DFT results

Ga1 P1 (F-43m, No. 216), Si_Ga at the ISF on the (111) plane, +1 charge state, referenced to the corresponding bulk site on the energetically favored side of the polar fault
functional: r2SCAN (VASP)
remark: not checked against measurements; uncertain by about 0.005 eV from the potential step across the fault
site energy (0.4 Å from the fault's middle towards the cation face, in hexagonal stacking): 0.005 eV
site energy (2.8 Å from the fault's middle towards the anion face, in hexagonal stacking): 0.018 eV
site energy (3.6 Å from the fault's middle towards the cation face, in cubic stacking): -0.010 eV
site energy (5.9 Å from the fault's middle towards the anion face, in cubic stacking): 0.001 eV
site energy (9.9 Å from the fault's middle towards the cation face, in cubic stacking): 0.003 eV

Ca/Hf co-substituted wurtzite AlN with cation-site fractions of 8.33% Ca and 8.33% Hf, film orientation (0001), -2% biaxial strain, Al40Ca4Hf4N48 simulation cell, one quasi-random structure
functional: r2SCAN+rVV10
mean Born effective charge of Al (perpendicular to c): 2.56 e
mean Born effective charge of Al (along c): 2.70 e
mean Born effective charge of Ca (perpendicular to c): 2.20 e
mean Born effective charge of Ca (along c): 2.32 e
mean Born effective charge of Hf (perpendicular to c): 3.60 e
mean Born effective charge of Hf (along c): 3.98 e

the gas-phase reaction GaH2(OEt) → GaH2(OH) + C2H4
functional: transition-state theory on ωB97M(2)//PBE0-D3(BJ)
remark: not checked against measurements
log10 of the high-pressure rate constant in s⁻¹ (200 °C): -16.0
log10 of the high-pressure rate constant in s⁻¹ (300 °C): -10.8
log10 of the high-pressure rate constant in s⁻¹ (400 °C): -7.2

bare monoclinic HfO2(-111), C atom (in C4F5; bonded to 2 F and C) of reacted hexafluorobutadiene (split into C4F5 (on Hf and O) and F (on Hf)), coverage 0.76 per nm²
functional: r2SCAN ΔSCF on r2SCAN+rVV10 geometries
remark: its lab check passed, but had no case like this; other products may be lower; less sure, as electrons probably drifted into a level that the hole pulls down
core-level C 1s binding energy (from the vacuum level of the adsorbate-free surface, calibrated to one measured line): 295.65 eV

trisilylamine adsorbed on bare Ru(0001), coverage 0.99 per nm², reacted: split into Si3NH6 (on Ru) and 3 × H (on Ru), 3 Si-H bonds opened
functional: r2SCAN+rVV10
nonlocal dispersion term of the adsorption energy: -0.91 eV

interstitial O2 in amorphous In-Zn-O (In:Zn = 1:1), void-adjacent site where it sits as triplet O2 in charge state 0, neither O bonded to a metal
functional: HISS
remark: a learned potential made the glass; not checked against measurements, and a related check on crystals missed; one site in one model
effective correlation energy U: 2.47 eV

clean W(110) surface, reaction HfCp(NMe2)3 → C11H22HfN3* + H* (by C-H scission; HfCp(NMe2)3 = (cyclopentadienyl)tris(dimethylamido)hafnium) at a full inhibitor layer of butylphosphonic acid (bound by BuPO3H2 → PC4H10O3* + ½ H2; 5.4 per nm²), surface cell area 1.48 nm², p = 10 Pa
functional: transition-state theory on rev-vdW-DF2//r2SCAN+rVV10
remark: not checked against measurements; a surface atom is drawn up, over an unknown barrier; from a constrained structure, not a true saddle; with estimated vibrations
log10 of the rate constant of the reaction from the adsorbed state in s⁻¹ (250 °C): -89.1

beta-Ga2O3 (C2/m), S on O's site next to interstitial Ga, charge +1, on the Ga site with 6 O at 1.94 to 2.08 Å and the O site with 3 Ga at 1.84 to 1.94 Å, atom: O with 4 Ga at 1.90 to 2.13 Å, 2.1 Å from the defect
functional: PBEsol ΔSCF on r2SCAN geometries
remark: such values missed their lab check
core-level O 1s binding-energy shift (relative to the same site in the perfect crystal): 0.89 eV
core-level O 1s binding-energy shift (relative to the mean over O's sites in the perfect crystal): 1.00 eV

gaseous CH3CHCCCH2CH3
functional: ωB97M-V//ωB97X-D3(BJ)
remark: not checked against measurements
adiabatic ionization energy: 7.08 eV

RhAl (Pm-3m), free-standing 3.01 nm thick (111) film, 35 atomic layers, both faces Al-terminated, 300 K, current along [10-1]
functional: r²SCAN
remark: not checked against measurements
ballistic conductance per width (Fermi level shifted by -0.2 eV): 15.4 G₀/nm
ballistic conductance per width (Fermi level shifted by -0.1 eV): 15.5 G₀/nm
ballistic conductance per width (Fermi level shifted by +0.1 eV): 14.6 G₀/nm
ballistic conductance per width (Fermi level shifted by +0.2 eV): 15.6 G₀/nm

a-SiO2 with an OH site density of 4.1 sites/nm², reaction MoF6 → MoF5* + F* at a full inhibitor layer of bis(dimethylamino)dimethylsilane (bound by SiMe2(NMe2)2 + H* → SiC4H12N* + C2H7N; 2.1 per nm²), less one molecule per cell,, surface cell area 1.45 nm², p = 10 Pa
functional: transition-state theory on r2SCAN+rVV10
remark: not checked against measurements; its electronic state is in doubt; one patch of a glass that a learned potential made; the reference layer relaxed to a lower form; the slab has a lower form; with estimated vibrations
log10 of the prefactor of the reaction from the adsorbed state in s⁻¹ (400 °C): 12.0
log10 of the rate constant of the reaction from the adsorbed state in s⁻¹ (400 °C): -0.1

Al(CH3)3 adsorbed on Si(100)-(2×1) with each dimer atom bonded to a single H, molecular adsorption, coverage 0.85 nm⁻²
functional: rev-vdW-DF2//r2SCAN+rVV10
remark: not checked against measurements
adsorption energy (against half a free Al2Me6 molecule): -0.05 eV

a-In–Ga–Zn–O with cation ratio In:Ga:Zn = 3:1:2, O atom (bonded to 3 In; to 4 In without the defect; 2.84 Å from the defect) at an O vacancy (charge +2; the missing O was bonded to 3 In and 1 Zn; nearest metals In at 2.4 Å, In at 2.5 Å, In at 2.6 Å, Zn at 2.8 Å and In at 3.5 Å)
functional: r²SCAN
remark: such values missed their lab check; a learned potential made the glass
quadrupole coupling C_Q of ¹⁷O: 2.95 MHz
field-gradient asymmetry η: 0.37

nonpolar orthorhombic Pbcn HfO2 co-doped with 3.12 cat.% La and 3.12 cat.% Sc and charge-compensated by vacancies on 1.56% of the oxygen sites, zero pressure, one Hf30LaScO63 SQS
functional: HSE06 on r2SCAN+rVV10 geometries
remark: not checked against measurements
highest filled level relative to the polar Pca21 phase's (aligned at the anions): -0.30 eV
lowest empty level relative to the polar Pca21 phase's (aligned at the anions): -0.14 eV

a-In–Ga–Zn–O with cation ratio In:Ga:Zn = 1:3:2, Ga atom (bonded to 4 O; 3.60 Å from the defect) at an O vacancy holding two H (charge 0; as two H on metals; the missing O was bonded to 2 In and 1 Ga; nearest metals In at 1.8 Å, Ga at 1.8 Å, In at 2.3 Å, Ga at 3.1 Å and Ga at 3.2 Å)
functional: r²SCAN
remark: not checked against measurements; a learned potential made the glass; with the core hole its sign may differ
initial-state Ga 1s binding-energy shift (relative to its element's mean in the defect-free film): 0.05 eV
initial-state Ga 1s binding-energy shift (relative to the same atom without the defect): 0.13 eV

surface reaction iPr-amd(ads) + HCOOH(ads) → HiPr-amd(ads) + HCOO(ads) on Cu(111), HiPr-amd: N,N'-diisopropylacetamidine, iPr-amd: N,N'-diisopropylacetamidinate
functional: RPBE//rev-vdW-DF2
activation barrier from the separately adsorbed reactants: 0.50 eV

the reaction Rh(acac)3(g) + 9 Zn(C2H5)2(g) → Rh(s) + 9 Zn(g) + 45/2 C2H4(g) + 6 CO(g) + 21/2 H2(g), acac: acetylacetonate
functional: optB88-vdW//rev-vdW-DF2
remark: this method missed its lab check, putting depositions too far uphill
electronic reaction energy: 27.88 eV
reaction free energy with each gas at 1 bar (200 °C): -0.08 eV
reaction free energy with each gas at 1 bar (300 °C): -5.14 eV
reaction free energy with each gas at 1 bar (400 °C): -10.17 eV

I-covered Al(111) (3.6 I atoms per nm² on the terrace), etch step *AlI2 + *I → AlI3(g) (the Al is an adatom, and takes I from the terrace), 1.10 nm² surface cell
functional: RPBE//r2SCAN+rVV10
remark: not checked against measurements
desorption energy of the gaseous product: 0.21 eV

gas-phase electron–GaH3(PH3) collision process yielding the GaH2(PH3)⁺ fragment ion, a neutral H atom and 2 free electrons
functional: ωB97M-V//ωB97X-D3(BJ)
remark: not checked against measurements
thermochemical threshold energy at 0 K: 9.32 eV

intermediate complex in the ligand exchange MoF6 + AlI3 → MoF5I + AlFI2 in the gas phase, on the singlet surface, new bonds made with the old ones still present
functional: ωB97X-D3(BJ)
Al-F distance (bond that the reaction forms): 1.76 Å
Al-F Mayer bond order (bond that the reaction forms): 0.68

polar orthorhombic (Pca2_1) ZrO2, Al on 6.25% of cation sites, Ge on 3.12% of cation sites, compensating O vacancies on 1.56% of O sites, cell relaxed to zero stress, single Zr29Al2GeO63 SQS, all units switched together through Pbcm, oxygen penetrating the cation planes
functional: GGA-PBEsol
remark: not checked against measurements; the polar phase is strongly distorted
switching barrier: 145.8 meV per formula unit
energy of the reversed state relative to the start, with the dopants left in place: 16.0 meV per formula unit
spontaneous polarization (half the charge switched along c): 78.8 μC/cm²

perovskite-phase BaTiO3 with Hf occupying 5 of the Ti sites in 8 formula units, one quasi-random supercell, stress: none, space group: Pm, pseudocubic axes: a ≤ b ≤ c
functional: LDA
remark: not checked against measurements; includes local shifts around the defects
mean polar displacement of Ti along a: 0.000 Å
mean polar displacement of Ti along b: 0.098 Å
mean polar displacement of Ti along c: 0.099 Å

CH3CH2CH2CH on the Si/Ti-terminated C54 TiSi2(131) surface (a < b < c setting)
functional: rev-vdW-DF2
remark: this method missed its lab check
formation energy (against CH4(g) and H2(g)): 1.83 eV

a-Al2O3 with an OH site density of 7.2 sites/nm², reaction O-H* + MoO2Cl2 → O-MoO2Cl* + HCl at a full inhibitor layer of methanesulfonic acid (bound by MeSO3H + OH* → CH3SO3* + H2O; 3.6 per nm²), surface cell area 1.11 nm², p = 10 Pa
functional: transition-state theory on HSE06-D3(BJ)//r2SCAN+rVV10
remark: not checked against measurements; one patch of a glass that a learned potential made; the slab has a lower form; with estimated vibrations
log10 of the net rate per site in s⁻¹, ignoring competing reactions (250 °C): -11.5
log10 of the net rate per site in s⁻¹, ignoring competing reactions (400 °C): -9.0
log10 of the net rate per site in s⁻¹, ignoring competing reactions (550 °C): -7.3